First-principles data

Crystal	Symmetry	Theory	Calculated bandgap energy [eV]
Sn$_2$SiGeO$_8$	I$\bar{4}$m2, No. 119	DFT-HSE06	3.68